DFT results

When Y$_2$PdGe$_2$ (C2/m) is calculated with r2SCAN meta-GGA, the ρ × λ (worst axis) is 37.8 ×10⁻¹⁶ Ω m² and the current spin polarisation P is 8 %.